Calculations on the etch step (*O)SiF3 + CF3(g) → *O• + SiF3(CF3)(g) (CF3• breaking the last Si-O back bond, from the Si side; once the site has reacted with 2 HF) on SiO₂(101) (α-cristobalite, 4.9 F/nm²) (in-plane cell area of 1.63 nm²) with HSE06-D3(BJ)//r2SCAN+rVV10 yield an E_LUMO − E_vac of the slab (after the step, any gaseous product desorbed) of -6.82 eV.